Computed values

At the mTASK level, Al replacing Ni (AlNi) in RhNiP in P4/nmm (sublattice concentration 1/8) shows an electronic density of states near the Fermi level (within about 0.4 eV) of 0.291 states/eV per atom.
At the r²SCAN+D3(BJ) level, BeHgS$_2$ in I$\bar{4}$2d shows a hole eff. mass (directional harmonic avg.) of 0.557 m₀.